First-principles data

HSE06 ΔSCF on r2SCAN+rVV10 geometries gives an F atom (bonded to Si of the surface; F-surface Si 1.61 Å) of reacted CF4 (split into CF2 (on N) and 2 × F (on Si)) on beta-Si3N4 (0001) (clean surface) (surface coverage 0.67 nm⁻²) (remark: its lab check passed, but had no case like this; the surface is metastable, as it has a lower form; other products may be lower) a core-level F 1s binding energy (from the vacuum level of the adsorbate-free surface, calibrated to one measured line) of 691.50 eV.

r2SCAN ΔSCF on r2SCAN+rVV10 geometries predicts that an F atom (in F5W; bonded to W, and to Al of the surface; F-W 2.00 Å, F-surface Al 1.99 Å) of reacted WF6 (split into F5W (on Al and O) and F (on Al)) on pristine am-Al2O3 surface (surface coverage 0.90 nm⁻²) (remark: its lab check passed, but had no case like this; one small patch, and a learned potential made the glass; other products may be lower; less sure, as electrons probably drifted into a level that the hole pulls down) has a core-level F 1s binding energy (from the vacuum level of the adsorbate-free surface, calibrated to one measured line) of 691.59 eV.

r2SCAN ΔSCF on r2SCAN+rVV10 geometries predicts that an F atom (in F3S; bonded to S; F-S 1.75 Å; one of 2 alike) of reacted SF6 (split into F3S (on Ge), F (on Ge) and 2 × F (on Si)) on bare Si0.5Ge0.5(100), with buckled dimers (p(2×2)) (coverage 0.82 per nm²) (remark: its lab check passed, but had no case like this; one random arrangement of the alloy; other products may be lower) has a core-level F 1s binding energy (from the vacuum level of the adsorbate-free surface, calibrated to one measured line) of 689.05 eV.

r2SCAN ΔSCF on r2SCAN+rVV10 geometries gives an F atom (in ClF2; bonded to Cl; F-Cl 1.64 Å) of reacted ClF3 (split into ClF2 (on O) and F (on Ti)) on bare (101) surface of anatase TiO2 (surface coverage 0.86 nm⁻²) (remark: its lab check passed, but had no case like this; other products may be lower; less sure, as electrons probably drifted into a level that the hole pulls down) a core-level F 1s binding energy (from the vacuum level of the adsorbate-free surface, calibrated to one measured line) of 692.10 eV.

HSE06 ΔSCF on r2SCAN+rVV10 geometries gives a surface F atom (bonded to Hf; 0.5 Å below the adsorbate-free surface's top heavy atom) beside intact adsorbed ClF3 on fluorinated m-HfO2(-111) slab with 18.3 F atoms per nm² of surface (surface coverage 0.76 nm⁻²) (remark: its lab check passed, but had no case like this; the surface is metastable, as it has a lower form; partly dissociated, with a bond stretched by over 18%; a bond of the surface opens) a core-level F 1s binding energy (from the vacuum level of the adsorbate-free surface, calibrated to one measured line) of 691.17 eV.